Simulation summary

* diamond-cubic Ge in Fd-3m, interstitial Ti: DFT-r2SCAN distance from the Ti atom to its nearest neighbour, Ge (charge +2) 2.56 Å, distance from the Ti atom to its nearest neighbour, Ge (charge +1) 2.56 Å